First-principles data

crystal & space group & method & remark & result \\
\hline
monoclinic C$_{8}$H$_{4}$N$_{16}$O$_{2}$ & P2$_{1}$/c, No. 14 & HSE06 & - & computed smallest direct gap 2.80 eV; computed band gap with SOC 2.80 eV \\
Na4AgCl5 & Immm & HSE06 & - & computed smallest direct gap 4.68 eV; computed band gap with SOC 4.23 eV \\
orthorhombic GdDyS$_{2}$Br$_{2}$ & Pmm2, No. 25 & HSE06 & 4f levels left out & computed smallest direct gap 3.77 eV \\
SrSn2P2 & R-3m & HSE06 & - & computed smallest direct gap 0.21 eV; computed band gap with SOC 0.06 eV; computed smallest direct gap including spin–orbit coupling (SOC) 0.17 eV \\